Simulation summary

At the DFT (r2SCAN) level, tetragonal Ag2MgGeTe4 [I-42m] shows an energy of formation of -0.32 eV/atom. According to DFT (r2SCAN), CaCl2-type calcium bromide [Pnnm] (treated as non-magnetic) has an energy of formation of -2.31 eV/atom. As measured, CaBr2 (Pnnm) has a formation enthalpy of -682.8 kJ/mol. According to r2SCAN+rVV10, tetragonal europium oxyiodide (EuOI) [P4/nmm] has an energy of formation of -2.54 eV/atom. According to DFT (r2SCAN), tetragonal ThPd2Ge2 [I4/mmm] has an energy of formation of -0.84 eV/atom. At the hybrid DFT (HSE06) level, Ba2OBr2 [Ibam] shows an energy of formation of -2.60 eV/atom. At the DFT (r2SCAN) level, orthorhombic TaMo [Cmmm] shows an energy of formation of -0.10 eV/atom. According to r2SCAN+rVV10, orthorhombic Ga2GeO5 [Pnnm] has an energy of formation of -2.02 eV/atom. At the DFT (r2SCAN) level, Ti3CN2 [P-3m1] shows an energy of formation of -1.65 eV/atom.